Calculated properties

- MgO (space group Fm-3m), Li_{Mg}–Na_{Mg}, charge -1, spin 1/2, about Cs symmetry, nucleus: Mg with 6 O at 2.03 to 2.14 Å, 2.03 Å from the atom with the most spin: DD-PBE0 on HSE06 geometries (remark: HSE06, which gave the structure, may spread the hole too far; the isotropic part lacks core polarization) ²⁵Mg Fermi contact term a_iso 3.98 MHz, ²⁵Mg axial hyperfine parameter b (A∥ = a + 2b) -0.54 MHz
- 4H-SiC, Mg_{Si}–Ti_{Si}, 4H polytype, charge -1, spin 1/2, on the quasi-cubic site of Si and the quasi-cubic site of Si, about C1 symmetry, nucleus: Mg with 4 C at 2.07 to 2.18 Å, part of the defect, 2.18 Å from the atom with the most spin: HSE06 (remark: the isotropic part lacks core polarization) ²⁵Mg Fermi contact term a_iso 4.80 MHz, ²⁵Mg axial hyperfine parameter b (A∥ = a + 2b) -3.31 MHz
- bixbyite In2O3, Al_{In}–Mg_{In}, charge 0, spin 1/2, on the In site with 6 O at a mean 2.18 Å and the In site with 6 O at a mean 2.19 Å, about C1 symmetry, nucleus: Mg with 5 O at 2.01 to 2.28 Å, part of the defect, 2.6 Å from the atom with the most spin: HSE06 (remark: a lower, rearranged state exists; the isotropic part lacks core polarization) ²⁵Mg Fermi contact term a_iso 3.71 MHz, ²⁵Mg axial hyperfine parameter b (A∥ = a + 2b) -0.17 MHz
- h-BN (space group P63/mmc), Mg on B's site next to interstitial H, at the measured lattice, charge +1, spin 1/2, about C1 symmetry, nucleus: Mg with 4 N at 1.96 to 2.12 Å and 1 H at 2.12 Å, part of the defect, 2.0 Å from the atom with the most spin: r2SCAN on HSE06 geometries (remark: the isotropic part lacks core polarization) ²⁵Mg Fermi contact term a_iso 6.68 MHz, ²⁵Mg axial hyperfine parameter b (A∥ = a + 2b) -0.52 MHz